## InB3N4 (space group P-43m)
GFN1-xTB (tight binding) results
volume: 8.2 Å³/atom

## Ti2PdSb3 (space group P-4m2, no. 115)
r²SCAN results
volume: 20.3 Å³/atom

## Y3GaC (space group Pm-3m, no. 221)
HSE results
volume: 22.8 Å³/atom

## Na3VO8 (space group I-42m, no. 121)
r²SCAN results
volume: 11.5 Å³/atom